Calculated properties

crystal; space group; functional; density of states within about 0.2 eV of the Fermi energy [states/eV per atom]
NbPSe; Immm; rev-vdW-DF2; 0.469